First-principles data

At the PW6B95-D3(BJ)//ωB97X-D3(BJ) level, the metathesis reaction BHBr$_{2}$ + SiH$_{4}$ → BH$_{2}$Br + SiH$_{3}$Br in the gas phase (remark: not checked against measurements) shows a Δ$_{r}$H(298 K) of -5.4 kJ/mol.